Calculated properties

rev-vdW-DF2 predicts that atomic H adsorbed on Ru(0001) precovered with 1.9 PhEt per nm² (1.59 nm² cell, PhEt: ethylbenzene) has a sum of net atomic Bader charges over the adsorbate of -0.28 e, a change in surface work function after adsorption of 0.06 eV and a highest harmonic vibrational frequency of the adsorbate of 1127 cm^-1.

RPBE predicts that B segregant at the O-terminated Rh(111)/SiO$_{2}$(0001) coincidence interface (SiO$_{2}$ as α-quartz) (one solute atom per 0.81 nm², matched at 13:4 surface cells, rotated by 13.9°, SiO2 strained by -1.5% and -1.5%) (remark: not checked against measurements; an idealized interface, with no sites tried inside the SiO2) has a solute trapping energy at the most stable trap site relative to an interstitial site in bulk Rh, negative if trapped of -1.91 eV.